DFT results

Formula & Space group & Functional & Energy of formation [eV per atom] & experiment \\
\hline
orthorhombic LuNiGe2 & Immm & DFT-PBE & -0.6 & - \\
orthorhombic WO3 & I222 & r2SCAN+rVV10 & -2.3 & WO3 (P21/c): formation enthalpy -843.4 kJ/mol \\
trigonal EuMg2Bi2 & P-3m1 & DFT-PBE & -0.6 & - \\
rhombohedral MgMn2ReO6 & R3 & r2SCAN+U & -2.2 & - \\
monoclinic Si2P2Se & Cc & DFT (r2SCAN) & -0.2 & - \\
monoclinic PNS & Cc & r2SCAN+rVV10 & -0.3 & - \\
hexagonal Y3Al3Si2B & P-62m & DFT (r2SCAN) & -0.5 & - \\
Ba8SiAs4Te4 & F-43m & r2SCAN+rVV10 & -1.5 & - \\
orthorhombic ScTiSi2 & Pbcm & DFT (r2SCAN) & -0.8 & - \\
tetragonal Fe2RuP & I-4 & DFT (r2SCAN) & -0.3 & - \\
tetragonal Ac5SbSe4 & I4/mmm & r2SCAN+rVV10 & -2.0 & - \\
CaPbTeO6 & P312 & DFT (r2SCAN) & -1.6 & - \\
YCoNi4 & Pmc21 & DFT (r2SCAN) & -0.2 & - \\
rhombohedral Li2SrMgF6 & R-3 & hybrid DFT (HSE06) & -3.5 & - \\
rocksaline MgWN2 & - & DFT-PBE & -0.8 & - \\
trigonal LiCuRh2Te4 & P-3m1 & DFT (r2SCAN) & -0.5 & - \\